Calculated properties

compound  space group  case  theory  remark  energy of formation [eV]
Sc$_6$InN$_7$  Immm  neutral Sc vacancy defect (VSc) (site 1 of 3), 28-atom cell, from the pure elements  DFT (PBE)  -  9.28
MnFe$_6$Co  Amm2  neutral Mn vacancy defect (VMn), 32-atom cell, from the pure elements  MACE-MPA-0 (machine-learned potential)  -  1.90
ordered ZrS$_{0.5}$Se$_{0.75}$Te$_{0.75}$  P3m1  neutral Zr vacancy defect (VZr) (site 1 of 4), 48-atom cell, from the pure elements  MACE-MPA-0 (machine-learned potential)  doubtful: it includes the strain energy of another functional's geometry  3.91
wurtzite cadmium(II) telluride  P6$_3$mc  neutral Te vacancy defect (VTe), 36-atom cell, Te-rich  r2SCAN+D3(BJ)  doubtful: it includes the strain energy of another functional's geometry  2.87
half-Heusler YNiSb  -  neutral Ni antisite on the Sb site (NiSb), 24-atom cell, from the pure elements  PET-OMat-S (machine-learned potential)  -  3.52
Li2ZnOSe  P4/mmm  neutral O vacancy, 40-atom cell, from the pure elements  SevenNet-0 (machine-learned potential)  -  4.30
ordered Ga$_{1.5}$Al$_{0.5}$NAs  Cmm2  neutral Ga vacancy defect (VGa) (site 2 of 2), 32-atom cell, from the pure elements  revPBE+D3(BJ)  doubtful: it includes the strain energy of another functional's geometry  1.46
Si6Ge5C  Cm  neutral Si vacancy (site 3 of 4), 36-atom cell, from the pure elements  DFT (r2SCAN)  -  2.16
TaMnB$_4$  R3m  neutral Ta antisite on the Mn site (TaMn), under +1% of biaxial strain in the (0001) plane, 24-atom cell, from the pure elements  DFT (PBEsol)  -  -0.09
Pb$_6$SiO$_8$  P6$_3$mc  neutral Si antisite on the Pb site (SiPb) (site 1 of 2), 30-atom cell, from the pure elements  DFT (PBEsol)  -  -0.92
Mg$_6$AuAg  P4/mmm  neutral Ag vacancy defect (VAg), 32-atom cell, from the pure elements  DFT (PBEsol)  -  1.17
ordered KTa$_{0.5}$Nb$_{0.5}$O$_3$  Fm$\bar{3}$m  neutral O vacancy defect (VO), 30-atom cell, from the pure elements  DFT (PBE)  doubtful: it includes the strain energy of another functional's geometry  5.70
Si$_2$CGe  Cm  neutral C vacancy defect (VC) (site 2 of 3), 36-atom cell, from the pure elements  DFT (r2SCAN)  doubtful: it includes the strain energy of another functional's geometry  0.55
Na$_3$Li$_3$CdBr$_8$  C2/m  neutral Li vacancy defect (VLi) (site 2 of 2), 30-atom cell, from the pure elements  PW91  doubtful: it includes the strain energy of another functional's geometry  3.92
WVS3Se  P3m1  neutral S-on-W antisite defect (S_W), 24-atom host supercell, chemical potentials taken from the elemental phases  PBE+D3(BJ)  -  6.11
TaTi$_3$Si$_4$  Pmmm  neutral Si antisite on the Ta site (SiTa), 32-atom cell, from the pure elements  DFT (PBEsol)  -  0.66
ordered PtSSe$_{0.75}$Te$_{0.25}$  P1  neutral Se antisite on the Pt site (SePt) (next to 4 S and 2 Se), 24-atom cell, from the pure elements  LAK  doubtful: it includes the strain energy of another functional's geometry  2.98
ordered Zr$_{0.5}$Ti$_{0.5}$Si  P2$_1$/m  neutral Si vacancy defect (VSi) (next to 2 Si, 3 Ti and 4 Zr), 32-atom cell, from the pure elements  DFT (PBEsol)  -  2.94
calcium iridate  Cmcm  neutral Ca vacancy defect (VCa), 30-atom cell, from the pure elements  DFT-LDA  doubtful: it includes the strain energy of another functional's geometry  6.85
NaLiO  P6$_3$/mmc  neutral O interstitial (O$_{\mathrm{i}}$), 24-atom cell, from the pure elements  rSCAN  doubtful: it includes the strain energy of another functional's geometry  -0.71
InGa$_2$P$_3$  P6$_3$mc  neutral P vacancy defect (VP) (next to 1 Ga and 3 In), 36-atom cell, from the pure elements  DFT (r2SCAN)  -  2.37
GaAl3O6  R3  neutral Li interstitial, 40-atom cell, from the pure elements  AM05  doubtful: it includes the strain energy of another functional's geometry  2.77
TiNbSi$_4$  Amm2  neutral Si vacancy defect (VSi) (site 2 of 4), 30-atom cell, from the pure elements  PET-OMat-S (machine-learned potential)  -  0.30
trigermanium tetranitride  I$\bar{4}$3d  neutral Ge vacancy defect (VGe), 28-atom cell, N-rich  DFT (PBEsol)  -  7.98